Simulation summary

* (11-20) Fe3Al2Ge surface (P6_3/mmc): r2SCAN work function 3.88 eV